At the DD-r2SCAN level, the Si_Y–Hᵢ pair in C-type yttrium oxide (charge-state-specific ground-state geometry) (remark: not checked against measurements) shows a P_min (q = 0), lowest principal value of the elastic dipole tensor P_ij (P > 0 for expansion) of -1.5 eV, an intermediate eigenvalue of the elastic dipole tensor in charge state 0 (positive for lattice expansion) of -1.5 eV and a maximum eigenvalue of the elastic dipole tensor P_ij for q = 0 (positive = expansive) of 5.4 eV.
According to ωB97M-V//ωB97X-D3(BJ), the gas-phase dissociation MoO2Cl2(SMe2)⁺ (rearranged) → MoO2Cl(SMe2)⁺ + Cl (remark: not checked against measurements) has a dissociation energy at 0 K of 2.34 eV.
According to r2SCAN on r2SCAN+rVV10 geometries, a Cl atom (in Cl3Ti; bonded to Ti, and to Hf of the surface; one of 2 alike) of the adsorbed product of the step O-H* + TiCl4 → O-TiCl3* + HCl on hydroxylated (1̄11) face of monoclinic-phase HfO₂ bearing 2.3 terminal and 2.3 bridging OH groups per square nanometer (0.76 nm⁻² coverage) (remark: the product may have lower forms) has a net Bader charge of the chlorine atom in the ground state of -0.62 e, a Bader atomic charge q(Cl) in the core-hole final state, hole charge counted of 0.05 e, a number of electrons gained by the adsorbate on core-hole formation from Bader analysis, which overestimates the charge transfer of 0.24 and a range (max − min) of Cl 2p3/2 shifts over like atoms in the initial-state approximation of 0.25 eV.
According to GGA-PBEsol, CaCdSn in P-62m (r2SCAN structure) has an a-axis ρ₀λ figure of merit in the constant-mean-free-path approximation of 61.0 ×10⁻¹⁶ Ω m², a ρ₀λ product along c (constant mean free path approximation) of 80.1 ×10⁻¹⁶ Ω m² and a resistivity-mean free path product ρλ in the constant-λ approximation (from the orientationally averaged conductivity) of 66.2 ×10⁻¹⁶ Ω m².
According to r2SCAN+rVV10//rev-vdW-DF2, the dissociation of Mo((CH₃)₃CN)(NH₂)* into Mo(NH₂)* and (CH₃)₃CN* on Mo/N-terminated β-Mo₂N(001) (remark: this method puts whole depositions too far uphill; the program warned about an electronic state) has an energy of reaction with all species adsorbed separately of 1.14 eV.
At the LAK on r2SCAN geometries level, an In atom (neighbours O at 2.11, 2.11, 2.15, 2.16 and 2.24 Å; nearest metal Zn at 2.92 Å; 2.5 Å from the defect) at interstitial H (charge 0; as H on metal; nearest metals In at 2.3 Å, In at 2.5 Å, In at 2.6 Å, Ga at 2.7 Å and In at 2.8 Å) in amorphous InGaZnO4 of low density (4.75 g/cm³) (remark: a learned potential made the glass; the structure isn't a minimum in HSE06; the isotropic part lacks core polarization; this form is never the stable one in HSE06) shows an isotropic hyperfine constant A_iso of ¹¹⁵In of -118 MHz, a ¹¹⁵In A-tensor principal value (smallest by absolute value) of -115 MHz, a ¹¹⁵In HFCC (intermediate-magnitude principal component) of -118 MHz and a principal hyperfine parameter A_ii of ¹¹⁵In (largest in magnitude) of -122 MHz.
According to rev-vdW-DF2, the surface reaction SiHN(CH₃)₂_ads → SiN(CH₃)₂_ads + H_ads on CoSi(100), Co/Si termination has a d_TS(Si-H), breaking bond of 2.42 angstrom, an imaginary frequency of the transition state (magnitude, rigid slab) of 333 cm⁻¹, a q_Bader(ads) at the TS of 0.34 e and a zero-point energy contribution to the forward activation barrier of -0.07 eV.
At the scalar-relativistic MP2 level, a neutral Br atom interacting with a neutral Hf atom in vacuum (collision: head-on, energy: CM frame, electronic state: lowest found) (remark: not checked against measurements) shows a r_min(E = 300 eV) of 0.913 angstrom and a r_min(E = 1000 eV) of 0.675 angstrom.
At the transition-state theory on ωB97M-V//r2SCAN+rVV10 level, (dimethylamino)trimethylsilane adsorbed on Si0.5Ge0.5(100), with OH on each dimer's Si and H on its Ge, on alternate sides of the row (1.22 nm² supercell) (remark: not checked against measurements; one random arrangement of the alloy) shows an activation energy for molecular desorption from the Arrhenius equation at 250 °C of 0.73 eV, a 150 °C rate constant for desorption as the intact molecule, as log10(k/s⁻¹) of 9.3, a 250 °C rate constant for desorption as the intact molecule, as log10(k/s⁻¹) of 11.0, a 350 °C rate constant for desorption as the intact molecule, as log10(k/s⁻¹) of 12.1 and a 450 °C rate constant for desorption as the intact molecule, as log10(k/s⁻¹) of 12.9.
According to transition-state theory on r2SCAN+rVV10, MoCl5 adsorbed on a full inhibitor layer of butanethiol (bound by BuSH + OH* → C4H9S* + H2O; 3.0 per nm²), less one molecule per cell, on hydroxylated m-ZrO₂(1̄11), bridging OH coverage 4.5 nm⁻² (1.33 nm² periodic slab, gas held at 10 Pa) (remark: not checked against measurements; with estimated vibrations) has a log10(equilibrium coverage) of the molecularly adsorbed species at 400 °C, as a fraction of sites and with reactions neglected of 0.0.
According to ωB97M(2)//PBE0-D3(BJ), the gas-phase reaction AlMe2(OAc) → AlMe2 + OAc (remark: not checked against measurements) has a DH_298 (bond dissociation enthalpy) of 589.6 kJ mol⁻¹.
According to r2SCAN-D4//ωB97X-D3(BJ), the reactant complex (RC) for the ligand-exchange reaction Nb(CH₃)₃Cl₂ + BH₃ → NbH(CH₃)₃Cl + BH₂Cl in the gas phase (multiplicity: singlet) (remark: not checked against measurements) has a 298 K enthalpy referenced to the isolated reactants of -141.8 kJ mol⁻¹.
At the DFT-LDA level, polar orthorhombic (Pca21) HfO2 with N on 6.25% of the anion sites and compensating vacancies on 3.12% of the O sites (stress-free, Hf32O58N4 cell, uniform polarization reversal with the polar and spacer layers swapping roles) (remark: not checked against measurements) shows a polarization switching barrier of 58.8 meV per formula unit, a ΔE between final and initial polarization states, E_final − E_initial, with dopants kept on their original sites of 40.6 meV per formula unit and a spontaneous polarization P_s (half the switched charge along c) of 49.6 μC/cm2.
According to transition-state theory on PBE0-D3(BJ)//ωB97M-V, the gas-phase reaction AlHMe2 + HF → AlMe2F + H2 (remark: not checked against measurements; the reactants first form a complex; the barrier from the reactants' complex may be much higher) has a log10 of the pseudo-first-order rate constant in s⁻¹ at 100 Pa of co-reactant and 300 °C of 6.7 and a log10 of the pseudo-first-order rate constant in s⁻¹ at 100 Pa of co-reactant and 400 °C of 6.1.
At the CCSD(T)//ωB97X-D3(BJ) level, the splitting of a free GeCl₂Br₂ molecule into neutral GeCl₂Br and Br fragments (remark: not checked against measurements) shows a BDE at 0 K of 3.17 eV.
According to r²SCAN, an H atom (neighbours Zn at 1.79 Å (which has 3 O), In at 1.98 Å (5 O), In at 2.02 Å (5 O); nearest O at 2.46 and 2.47 Å; H at 2.19 Å) at an O vacancy holding two H (charge 0; as two H on metals; the missing O was bonded to 3 In and 1 Zn; nearest metals Zn at 1.9 Å, In at 2.1 Å, In at 2.2 Å, In at 2.7 Å and Zn at 3.2 Å) in amorphous ternary oxide containing indium and zinc in a mole ratio of 1 to 1 (remark: such values missed their lab check, which had only other elements; a learned potential made the glass; the sign means little, as η is near 1) has a ²H quadrupolar coupling constant (C_Q) of 0.038 MHz and an asymmetry parameter η of the electric field gradient tensor of 0.96.